DFT results

RPBE gives Mo substituting for Al at the Σ5 (310)[001] symmetric tilt grain boundary in θ-CuAl2 (boundary loaded with 1.1 solute atoms per nm²) (remark: not checked against measurements; may include another fault beside the boundary) a lowest segregation energy relative to the same kind of site in bulk CuAl₂ (negative if bound) of -0.50 eV.